Calculated properties

compound & symmetry & system & method & remark & result \\
\hline
AlNTi$_2$ & P6$_3$/mmc, #194 & Ga$_{Ti}$ & r2SCAN meta-GGA & - & Bader charge of Ga -0.46 e; magnetic moment of Ga 0 μB; relaxation volume 1.1 Å³; shortest Ga-N distance 2.40 Å; shortest Ga-Al distance 2.62 Å; shortest Ga-Ti distance 2.97 Å \\
amorphous SiO2 with 4.1 OH per nm² & - & band of the rock of CH3 bonded to N (one mode per cell) at the reacting site after the step O-H* + (O)2Hf(NEtMe)2* → (O)3Hf(NEtMe)* + HNEtMe (earlier: Hf(NEtMe)4 binds at O-H and loses NEtMe as HNEtMe, then the grafted group loses NEtMe as HNEtMe to another O-H), 1.5 nm² cell & DFT (PBEsol) & such values missed their lab check in r2SCAN+rVV10; one small patch, and a learned potential made the glass; the product may have lower forms & harmonic wavenumber 1082 cm-1 \\